{"formula": "AlRh3", "sg": "P63/mmc", "xc": "r²SCAN", "interband contribution to ε_2 at 0.5 eV": 111, "interband contribution to ε_2 at 0.75 eV": 68, "interband contribution to ε_2 at 1 eV": 64, "interband contribution to ε_2 at 1.25 eV": 67, "interband contribution to ε_2 at 1.5 eV": 42, "interband contribution to ε_2 at 2 eV": 31}
{"formula": "Pt2Rh5Ru", "sg": "I4/mmm", "xc": "r²SCAN", "interband contribution to ε_2 at 0.5 eV": 269, "interband contribution to ε_2 at 0.75 eV": 130, "interband contribution to ε_2 at 1 eV": 79, "interband contribution to ε_2 at 1.25 eV": 55, "interband contribution to ε_2 at 1.5 eV": 45, "interband contribution to ε_2 at 2 eV": 31}
{"formula": "CuLaSi", "sg": "Immm", "xc": "r²SCAN", "interband contribution to ε_2 at 3 eV": 11, "interband contribution to ε_2 at 5 eV": 9.2}
{"formula": "AuIrRu2La6", "sg": "R3", "xc": "r²SCAN", "interband contribution to ε_2 at 3 eV": 13, "interband contribution to ε_2 at 5 eV": 6.6}
{"formula": "La4GeAs2Se", "sg": "P2/m", "xc": "r2SCAN+rVV10", "interband contribution to ε_2 at 0.5 eV": 24, "interband contribution to ε_2 at 0.75 eV": 18, "interband contribution to ε_2 at 1 eV": 12, "interband contribution to ε_2 at 1.25 eV": 9.5, "interband contribution to ε_2 at 1.5 eV": 8.7, "interband contribution to ε_2 at 2 eV": 7.7}
{"formula": "Zn6PdBa2", "sg": "P-3m1", "xc": "r²SCAN", "interband contribution to ε_2 at 3 eV": 6.6, "interband contribution to ε_2 at 5 eV": 3.6}
{"formula": "Rh2SrB2", "sg": "Fddd", "xc": "r²SCAN", "interband contribution to ε_2 at 3 eV": 13, "interband contribution to ε_2 at 5 eV": 5.6}
{"formula": "BaLaPd8B2", "sg": "P6/mmm", "xc": "r²SCAN", "interband contribution to ε_2 at 3 eV": 13, "interband contribution to ε_2 at 5 eV": 6.0}
{"formula": "Ga5Rh4Ru", "sg": "P4/mmm", "xc": "r²SCAN", "interband contribution to ε_2 at 0.5 eV": 35, "interband contribution to ε_2 at 0.75 eV": 23, "interband contribution to ε_2 at 1 eV": 21, "interband contribution to ε_2 at 1.25 eV": 21, "interband contribution to ε_2 at 1.5 eV": 18, "interband contribution to ε_2 at 2 eV": 16}
{"formula": "Rb5PdAuO2", "sg": "P4/mmm", "xc": "r2SCAN+rVV10", "interband contribution to ε_2 at 0.5 eV": 2.1, "interband contribution to ε_2 at 0.75 eV": 0.82, "interband contribution to ε_2 at 1 eV": 0.54, "interband contribution to ε_2 at 1.25 eV": 0.72, "interband contribution to ε_2 at 1.5 eV": 2.8, "interband contribution to ε_2 at 2 eV": 2.5}
{"formula": "GaAg2SrGe", "sg": "I4mm", "xc": "r²SCAN", "interband contribution to ε_2 at 3 eV": 12, "interband contribution to ε_2 at 5 eV": 5.8}
{"formula": "Os2TmSi2", "sg": "I4/mmm", "xc": "r²SCAN", "interband contribution to ε_2 at 3 eV": 11, "interband contribution to ε_2 at 5 eV": 9.9}
{"formula": "NbIn", "sg": "I4/mmm", "xc": "r²SCAN", "interband contribution to ε_2 at 0.5 eV": 22, "interband contribution to ε_2 at 0.75 eV": 24, "interband contribution to ε_2 at 1 eV": 29, "interband contribution to ε_2 at 1.25 eV": 26, "interband contribution to ε_2 at 1.5 eV": 26, "interband contribution to ε_2 at 2 eV": 26}
{"formula": "Pt4Sb", "sg": "Imma", "xc": "r²SCAN", "interband contribution to ε_2 at 3 eV": 19, "interband contribution to ε_2 at 5 eV": 8.5}
{"formula": "Pd5BaP2", "sg": "Immm", "xc": "r²SCAN", "interband contribution to ε_2 at 0.5 eV": 51, "interband contribution to ε_2 at 0.75 eV": 30, "interband contribution to ε_2 at 1 eV": 17, "interband contribution to ε_2 at 1.25 eV": 13, "interband contribution to ε_2 at 1.5 eV": 11, "interband contribution to ε_2 at 2 eV": 11}
{"formula": "Ga4Ir4Ba3", "sg": "I-43m", "xc": "r²SCAN", "interband contribution to ε_2 at 3 eV": 12, "interband contribution to ε_2 at 5 eV": 7.1}
{"formula": "PdTi2C", "sg": "Cmcm", "xc": "r²SCAN", "interband contribution to ε_2 at 3 eV": 16, "interband contribution to ε_2 at 5 eV": 9.1}
{"formula": "Cu2Rh5Cr", "sg": "I4/mmm", "xc": "r²SCAN", "interband contribution to ε_2 at 0.5 eV": 122, "interband contribution to ε_2 at 0.75 eV": 112, "interband contribution to ε_2 at 1 eV": 74, "interband contribution to ε_2 at 1.25 eV": 55, "interband contribution to ε_2 at 1.5 eV": 51, "interband contribution to ε_2 at 2 eV": 31}
{"formula": "Mn2Ru", "sg": "Fd-3m", "xc": "r²SCAN", "interband contribution to ε_2 at 3 eV": 23, "interband contribution to ε_2 at 5 eV": 11}
{"formula": "YSi3", "sg": "I4/mmm", "xc": "r²SCAN", "interband contribution to ε_2 at 0.5 eV": 89, "interband contribution to ε_2 at 0.75 eV": 68, "interband contribution to ε_2 at 1 eV": 65, "interband contribution to ε_2 at 1.25 eV": 37, "interband contribution to ε_2 at 1.5 eV": 33, "interband contribution to ε_2 at 2 eV": 32}
{"formula": "In2MgY3", "sg": "Cmmm", "xc": "r²SCAN", "interband contribution to ε_2 at 0.5 eV": 15, "interband contribution to ε_2 at 0.75 eV": 15, "interband contribution to ε_2 at 1 eV": 19, "interband contribution to ε_2 at 1.25 eV": 31, "interband contribution to ε_2 at 1.5 eV": 33, "interband contribution to ε_2 at 2 eV": 26}
{"formula": "La3CSb", "sg": "Pm-3m", "xc": "r2SCAN+rVV10", "interband contribution to ε_2 at 3 eV": 9.2, "interband contribution to ε_2 at 5 eV": 9.2}
{"formula": "PtMgAs", "sg": "F-43m", "xc": "r²SCAN", "interband contribution to ε_2 at 3 eV": 8.9, "interband contribution to ε_2 at 5 eV": 6.9}
{"formula": "SnIn12Mg6", "sg": "R-3m", "xc": "r²SCAN", "interband contribution to ε_2 at 0.5 eV": 200, "interband contribution to ε_2 at 0.75 eV": 118, "interband contribution to ε_2 at 1 eV": 80, "interband contribution to ε_2 at 1.25 eV": 57, "interband contribution to ε_2 at 1.5 eV": 41, "interband contribution to ε_2 at 2 eV": 21}